First-principles data

Q: What does TASK give for CaMgSi2P4 (space group I-4, #82)?
A: The hole eff. mass (directional harmonic avg.) is 0.580 m0.